| Compound | Space group | System | Theory | Remark | E(1-/0) - E_VBM [eV] | E_CBM - E(1-/0) [eV] | E(2-/1-) - E_VBM [eV] | E_CBM - E(2-/1-) [eV] | E(3-/2-) - E_VBM [eV] | E_CBM - E(3-/2-) [eV] |
|---|---|---|---|---|---|---|---|---|---|---|
| Ba3Al(BO3)3 | R-3, No. 148 | boron antisite on the aluminum site (BAl), Wyckoff site 3a, x = 0, y = 0, z = 0 | r2SCAN with HSE06 band edges | further charges may be stable | 5.25 | 1.09 | 5.47 | 0.87 | 5.95 | 0.40 |